DFT results

a-Ni72Al18O10 (melt-quenched, begun with parallel moments) was studied in LDA on PBEsol geometries (remark: its elements have begun to separate, so it may depend on the cell's size; a learned potential made the glass), where its DOS(EF) equals 1.3 states/(eV atom).
Fluorine atoms randomly occupying aluminum lattice sites in aluminum (Fm-3m, #225) (12.0 per 100 lattice sites) was studied in LDA on PBEsol geometries (remark: the lattice partly rebuilt itself on relaxing), where its Fermi-level DOS per atom equals 0.36 states/(eV atom).
Within RPBE on rescaled r2SCAN geometries, an unsupported (010) film with a thickness of 0.62 nm, made of titanium disilicide (Fddd, #70) (with a the shortest axis and c the longest, 9 atomic layers, both faces Si-terminated and cut 0.72 Å above the next Ti layer, with 4.9 F atoms/nm² adsorbed in an ordered layer on the top face) is found to have a Fermi-level DOS normalized per conductor atom of 0.340 states/(eV atom).
An unsupported (100) film with a thickness of 0.84 nm, made of palladium monosilicide (Pnma, #62) (12 atomic layers, both faces Si-terminated and cut 0.97 Å above the next Pd layer) was studied in RPBE on rescaled r2SCAN geometries, where its Fermi-level DOS per atom equals 0.252 states/(eV atom).
An unsupported (110) film with a thickness of 0.85 nm, made of purple plague (Fm-3m, #225) (4 atomic layers) was studied in DFT-r2SCAN, where its Fermi-level DOS per atom equals 0.401 states/(eV atom).
Within r2SCAN on PBEsol geometries, randomly placed W atoms on Ir sites in Ir (Fm-3m) (5.8 per 100 lattice sites) is found to have a Fermi-level DOS per atom of 0.81 states/(eV atom).
Zinc atoms randomly occupying tantalum lattice sites in tantalum (Im-3m, #229) (6.0 per 100 lattice sites) was studied in LDA on PBEsol geometries, where its Fermi-level DOS per atom equals 1.1 states/(eV atom).
A free-standing [110] nanowire (d = 0.44 nm) of Al3Ru2 (I4/mmm, #139) (5 atoms per repeat, as Al3Ru2) was studied in RPBE on rescaled r2SCAN geometries (remark: functionals differ widely on its moments; its moments gain little, and may vanish with more k-points), where its Fermi-level DOS per atom equals 0.989 states/(eV atom).
Within LDA on PBEsol geometries, a-Zr3Al (melt-quenched) (remark: a learned potential made the glass) is found to have a DOS(EF) of 1.0 states/(eV atom) and an energy above the Pm-3m crystal of 0.193 eV/atom.
Within RPBE on rescaled r2SCAN geometries, a free-standing [110] nanowire (d = 0.86 nm) of titanium trialuminide (I4/mmm, #139) (D022 structure, 20 atoms per repeat, as Al15Ti5) is found to have a Fermi-level DOS per atom of 0.825 states/(eV atom).
amorphous Ni30Al45O25 (melt-quenched) was studied in DFT-PBEsol (remark: its elements have begun to separate, so it may depend on the cell's size; a learned potential made the glass), where its DOS(EF) equals 0.30 states/(eV atom).
Within DFT-r2SCAN, a free-standing 0.96 nm diameter [111] nanowire of OsAl (Pm-3m) (28 atoms per repeat, as Al14Os14) (remark: magnetic here, unlike the bulk, perhaps spuriously; functionals differ widely on its moments) is found to have a Fermi-level DOS per atom of 0.673 states/(eV atom).